AlAs, diffusion of interstitial P, path: the lowest for long-range travel, charge -1 by PBEsol (remark: not checked against measurements) => migration barrier 0.88 eV, migration volume (positive if pressure raises the barrier) -0.9 Å³, slope of the migration barrier with tensile biaxial strain in the (001) plane (minimum over orientations) -39 meV/%, slope of the migration barrier with tensile biaxial strain in the (001) plane (maximum over orientations) 90 meV/%, slope of the migration barrier with tensile strain under uniaxial stress along [110] (minimum over orientations) -67 meV/%, slope of the migration barrier with tensile strain under uniaxial stress along [110] (maximum over orientations) 84 meV/%
NTi (space group Fm-3m, No. 225), vacancy-mediated migration of Fe, on the N sublattice, in a pair with one N vacancy by PBEsol on r2SCAN geometries (remark: not checked against measurements; activation energies built on it missed their lab check) => migration barrier (in all three dimensions) 2.35 eV, top of the highest hop in which the guest moves (above the lowest guest-vacancy pair) 0.60 eV